First-principles data

Compound	Symmetry	Case	Method	Result
Ga2NSb	P3m1	+3% shear strain between [1-100] and [0001]	GGA-PBEsol	shear stress 0.290 GPa
SrCaLa₂Ag₂Se₆	Pm	using the SrCaLa₂Ag₂Te₆ cell parameters	HSE	calculated smallest direct gap 2.222 eV